At the optB88-vdW level, trigonal Hf₂NbSe₂Te₄ (space group P3m1) shows a density of states within about 0.4 eV of the Fermi level of 0.373 states/eV per atom.
At the hybrid DFT (HSE06) level, neutral interstitial Te in tetragonal La₅Zn₂Te (space group I4/mcm) (32-atom supercell) shows a density of states within about 0.4 eV of the Fermi level of 0.741 states/eV per atom.
At the rMS-RPBEl level, Pt2In3 (space group P-3m1) shows a density of states within about 0.4 eV of the Fermi level of 0.241 states/eV per atom.
According to optB88-vdW, neutral La on the Sr site in tetragonal SrLa₂InN (space group P4/mmm) (30-atom supercell) has a density of states within about 0.4 eV of the Fermi level of 0.606 states/eV per atom.
At the hybrid DFT (HSE06) level, a neutral Ca monovacancy in cubic CaY₆Se₈ (space group Fm-3m) (60-atom supercell) (remark: doubtful) shows a density of states within about 0.4 eV of the Fermi level of 0.340 states/eV per atom.
At the hybrid DFT (HSE06) level, Ga substituting for Sn (site 5 of 7) in monoclinic Ni₆Sn₇Bi (space group Pm) (substitution level 1/14) shows a density of states within about 0.4 eV of the Fermi level of 0.322 states/eV per atom.
At the SCAN+rVV10 level, CaRh3Ga2 (space group P6/mmm) shows a density of states within about 0.4 eV of the Fermi level of 0.554 states/eV per atom.
According to hybrid DFT (HSE06), tetragonal TaRh₅Ga₄ (space group P4/mmm) has a density of states within about 0.4 eV of the Fermi level of 0.246 states/eV per atom.
According to DFT (PBEsol), As substituting for Al (site 3 of 3) in WAl5 (space group P6322) (2.5% As) has a density of states within about 0.4 eV of the Fermi level of 0.220 states/eV per atom.
According to hybrid DFT (HSE06), Zn substituting for Al (12-fold site) in Ti6Ni7Al16 (space group Fm-3m) (1 in 16) has a density of states within about 0.4 eV of the Fermi level of 0.263 states/eV per atom.
According to DFT-LDA, trigonal CuCdZn₂O₄ (space group P3m1) has a density of states within about 0.4 eV of the Fermi level of 0.497 states/eV per atom and a largest spin moment on one atom of 0.000 μB.
According to hybrid DFT (HSE06), a neutral Ni monovacancy (site 2 of 3) in orthorhombic VNi₅ (space group Cmmm) (36-atom supercell) has a density of states within about 0.4 eV of the Fermi level of 0.618 states/eV per atom.
According to DFT (PBEsol), a neutral Ti monovacancy (site 4 of 5) in tetragonal Ti₁₂PtIn₃ (space group P4/mmm) (32-atom supercell) has a density of states within about 0.4 eV of the Fermi level of 1.381 states/eV per atom.
At the GAM level, Fe substituting for Co (12-fold site) in tetragonal GdCo₉Si₂ (space group I4₁/amd) (substitution level 1/18) shows a density of states within about 0.4 eV of the Fermi level of 1.111 states/eV per atom, a spin polarisation near the Fermi level of -58.63 %, a net spin moment of the cell of 38.23 μB and a largest spin moment on one atom of 6.620 μB.
According to AM05, Cd substituting for Al in tetragonal AuCu₂AlS₄ (space group I-42m) (substitution level 1/4) has a density of states within about 0.4 eV of the Fermi level of 0.613 states/eV per atom.
At the hybrid DFT (HSE06) level, a neutral Ni monovacancy in tetragonal Zr₄NiCu (space group I422) (24-atom supercell) shows a density of states within about 0.4 eV of the Fermi level of 0.885 states/eV per atom.
At the DFT (PBEsol) level, Bi substituting for Hf in monoclinic Hf₂Zr₅NbN₈ (space group P2/m) (substitution level 1/4) shows a density of states within about 0.4 eV of the Fermi level of 0.321 states/eV per atom.
According to DFT (r2SCAN), Zn substituting for Cu in Ti4Cu2O (space group Fd-3m) (1 in 8) has a density of states within about 0.4 eV of the Fermi level of 0.649 states/eV per atom, a spin polarisation near the Fermi level of -18.50 %, a net spin moment of the cell of 7.192 μB and a largest spin moment on one atom of 0.481 μB.
At the HSE12 level, Ti substituting for Ta in tetragonal TaRhAl₂ (space group P4/mmm) (substitution level 1/8) shows a density of states within about 0.4 eV of the Fermi level of 0.215 states/eV per atom.
According to DFT (r2SCAN), neutral Ti on the Hf site in tetragonal HfTi₄N₄ (space group I4/m) (36-atom supercell) has a density of states within about 0.4 eV of the Fermi level of 0.464 states/eV per atom.
At the r²SCAN+D3(BJ)-ATM level, N substituting for O in Hf3ZrO (space group Pm-3m) (1 in 8) shows a density of states within about 0.4 eV of the Fermi level of 0.683 states/eV per atom.
At the DFT (PBEsol) level, monoclinic Mg₂Pd₅Ag₂Au₃ (space group C2/m) shows a density of states within about 0.4 eV of the Fermi level of 0.384 states/eV per atom and an energy of mixing from Mg2Pd5Au5 and Mg2Pd5Ag5 in the C2/m structure of -12.61 meV/atom.
At the rMS-RPBEl level, L12 TaRh₃ (space group Pm-3m) shows a density of states within about 0.4 eV of the Fermi level of 0.542 states/eV per atom.
At the DFT-LDA level, Ta2W2Ru (space group I4/mmm) shows a density of states within about 0.4 eV of the Fermi level of 0.741 states/eV per atom.
According to DFT (PBEsol), a neutral Ni monovacancy (next to 2 Fe, 2 Mn and 8 Ni) in orthorhombic Mn₂FePt₂Ni₇ (space group Cmmm) (24-atom supercell) has a density of states within about 0.4 eV of the Fermi level of 0.973 states/eV per atom, a spin polarisation near the Fermi level of -0.35 %, a net spin moment of the cell of 28.09 μB and a largest spin moment on one atom of 3.398 μB.
According to r²SCAN+rVV10, a neutral Ta monovacancy (site 1 of 3) in trigonal Ta₃MoSi₂C₆ (space group P3m1) (48-atom supercell) has a density of states within about 0.4 eV of the Fermi level of 0.378 states/eV per atom.
According to hybrid DFT (HSE06), a neutral Sr monovacancy (next to 3 Ca and 9 Sr) in rhombohedral ordered Sr₀.₃₇₅Ca₀.₆₂₅ (space group R-3m) (32-atom supercell) has a density of states within about 0.4 eV of the Fermi level of 0.946 states/eV per atom.
According to HSE03, neutral Ag on the S site in cubic AgS₂ (space group Pa-3) (24-atom supercell) has a density of states within about 0.4 eV of the Fermi level of 0.397 states/eV per atom.
At the hybrid DFT (HSE06) level, Bi substituting for Sb in hexagonal Ti₆InSb₂ (space group P-62m) (25% Bi-doped) shows a density of states within about 0.4 eV of the Fermi level of 0.428 states/eV per atom.
According to DFT (PBEsol), Zr substituting for Ti in rhombohedral Ti₂IrCo (space group R-3m) (substitution level 1/16) has a density of states within about 0.4 eV of the Fermi level of 0.831 states/eV per atom, a net spin moment of the cell of 0.059 μB and a largest spin moment on one atom of 1.153 μB.
At the DFT (r2SCAN) level, a neutral F vacancy in PdF3 (space group R-3c) (32-atom cell) shows a density of states within about 0.4 eV of the Fermi level of 0.498 states/eV per atom.
According to DFT (r2SCAN), a neutral Al-on-Ir antisite in Ir2Cu3Al5 (space group C2/m) (30-atom cell) has a density of states within about 0.4 eV of the Fermi level of 0.258 states/eV per atom.